Simulation summary

When the Rh/Os/Ru(0001) surface (one Rh layer) with adsorbed oxygen is calculated with r2SCAN (VASP), the adsorption energy of oxygen at a coverage of 1/4 ML is -1.98 eV, the adsorption energy of oxygen on increasing the coverage from 1/4 to 1/2 ML is -1.46 eV, the adsorption energy E_ads of the O added between 1/2 and 1 ML is -0.277 eV and the perpendicular O vibrational frequency at 1/4 ML is 486 cm-1.
We ran hybrid DFT (HSE06) on Si hopping along Si⁰-Sn(for Si³⁺)-O at a Si(110)/SiO2 interface, model D (entry 7: Si-Si 2.23 Å, Si-O-Si 127°) and found that its formation energy with respect to the atom in crystalline silicon is 0.969 eV, its site energy difference (final site minus initial site) is 1.48 eV and its hopping barrier is 2.55 eV.
When O2 on O-covered Pt(111) (θO = 1/2 ML) at a strain of +2% is calculated with the mean of r2SCAN and BEEF-vdW, the dissociation barrier of O2 is 1.5 eV, the O2 adsorption energy (dissociative) is -0.0563 eV and the work function of the surface before the arrival of O2 is 6.12 eV.
When B-doped a-Ti0.62(Si,Ge)0.38/Si0.5Ge0.5 contact sample 1 (dopant on Si site 2, plane 3, coordination: 2 Ge + 2 Si) is calculated with HSE06 + SOC, the segregation energy ΔE_seg vs. bulk is -0.446 eV and the electron injection barrier shift is 0.507 eV.
When substitutional S at Ge site 8, coordinated by 9 Ti, on the amorphous side of the Ti0.62(Si,Ge)0.38/Si0.5Ge0.5 interface (sample 3) is calculated with HSE06 + SOC, the segregation energy ΔE_seg vs. bulk is -3.05 eV and the electron injection barrier shift is -0.0841 eV.
We ran HSE06 (VASP) on oxygen adsorbed on Ta(110) strained by +2% and found that its adsorption energy of oxygen at a coverage of 1/4 ML is -5.46 eV and its adsorbate-induced work function change at 1/4 ML is -0.43 eV.
When a Σ5(210) grain boundary in Cu with S in hole 1, in a 2-fold cell is calculated with r2SCAN (CP2K, on a learned potential's structure), the resistance-area product is 0.651 fΩ m².
When a (11-22) grain boundary in Ru with interstitial C at site 1 and substitutional C at both the loose and tight sites is calculated with PET-MAD (a learned potential), the ΔE_seg per defect is 0.243 eV, the specific grain-boundary energy is 1.03 J/m2 and the excess volume per unit area is 1.30 angstrom.